[r2SCAN+rVV10] (001) NbSe2Cl2 surface (P-1): E_vac − E_VBM (semilocal DFT) = 5.38 eV, χ (semilocal DFT) = 4.20 eV
[r2SCAN+rVV10] (100) half-Heusler LuPdBi surface, alternate slab termination: surface energy σ = 1.34 J/m²